Simulation summary

PET-MAD-S 1.6 (machine-learned potential) gives HfTaV (Imma) (remark: without LO-TO splitting) an ω_max(Γ) of 243 1/cm.